Computed values

## Cu<sub>2</sub>SiSe<sub>3</sub> (space group #9)
r²SCAN results
E<sub>f</sub>: -0.35 eV/atom

## Ba (space group #229)
r²SCAN results
E<sub>f</sub>: 0.00 eV/atom

## intermetallic Ni<sub>3</sub>Sn (space group #194)
r²SCAN results
E<sub>f</sub>: -0.13 eV/atom
experiment: formation enthalpy -97.3 kJ/mol (298 K)

## TiFe<sub>2</sub>Ni<sub>8</sub>Ga<sub>4</sub>Ge (space group #123)
r²SCAN results
E<sub>f</sub>: -0.32 eV/atom

## PbMg7PdSn15O40 (space group Pm)
HSE results
E<sub>f</sub>: -1.79 eV/atom

## Ca<sub>2</sub>Hg<sub>5</sub>Cd<sub>5</sub>O<sub>10</sub>(OH)<sub>2</sub>Cl<sub>2</sub> (space group #160)
HSE06+D3 results
E<sub>f</sub>: -1.15 eV/atom

## yttrium rhenium oxide (Y<sub>3</sub>ReO<sub>7</sub>) (space group #20)
r²SCAN results
E<sub>f</sub>: -3.22 eV/atom

## Nb<sub>8</sub>Si<sub>11</sub>As<sub>5</sub> (space group #25)
r²SCAN results
E<sub>f</sub>: -0.56 eV/atom

## intermetallic LiNiBi (space group #189)
r²SCAN results
E<sub>f</sub>: -0.17 eV/atom

## Hf<sub>5</sub>Si<sub>3</sub>N (space group #193)
GGA-PBEsol results
E<sub>f</sub>: -1.12 eV/atom

## thorium protactinium oxide (ThPaO<sub>4</sub>) (space group #227)
r²SCAN results
E<sub>f</sub>: -4.00 eV/atom

## LiSr<sub>2</sub>Mg<sub>2</sub>AlN<sub>4</sub> (space group #14)
r²SCAN results
E<sub>f</sub>: -0.97 eV/atom

## Sc2Ti19Al39 (space group Pmmm)
r²SCAN results
E<sub>f</sub>: -0.45 eV/atom

## neodymium tantalum oxide (NdTaO<sub>4</sub>) (space group #82)
r²SCAN results
E<sub>f</sub>: -3.39 eV/atom

## chalcopyrite ZnSiN<sub>2</sub>
HSE results
E<sub>f</sub>: -0.87 eV/atom

## indium iodide (InI) (space group #62)
HSE06+D3 results
E<sub>f</sub>: -0.48 eV/atom
experiment: InI (Cmcm): formation enthalpy -116.3 kJ/mol, or -0.6027 eV/atom (298 K)

## tetragonal Nb<sub>4</sub>N<sub>3</sub>
r²SCAN results
E<sub>f</sub>: -1.14 eV/atom

## potassium gallium sulfide (K<sub>7</sub>Ga<sub>9</sub>S<sub>16</sub>) (space group #1)
r2SCAN+rVV10 results
E<sub>f</sub>: -1.16 eV/atom

## Cu9Sn8Bi3 (space group R-3m)
r2SCAN+rVV10 results
E<sub>f</sub>: 0.03 eV/atom

## scandium tungsten oxide (ScWO<sub>5</sub>) (space group #15)
r2SCAN+U results
E<sub>f</sub>: -2.47 eV/atom

## Sc2TeSe (space group Fd-3m)
r²SCAN results
E<sub>f</sub>: -1.55 eV/atom

## lithium copper sulfide (LiCu<sub>3</sub>S<sub>2</sub>) (space group #224)
r²SCAN results
E<sub>f</sub>: -0.48 eV/atom

## tantalum vanadium oxide (TaVO<sub>5</sub>) (space group #62)
r2SCAN+U+rVV10 results
E<sub>f</sub>: -2.73 eV/atom

## GdNiO3 (space group Pnma)
r²SCAN results
E<sub>f</sub>: -2.46 eV/atom